CaPdIn2 (0 0 1) surface (Cmcm), 7.7 Å film by HSE03 → WF 3.82 eV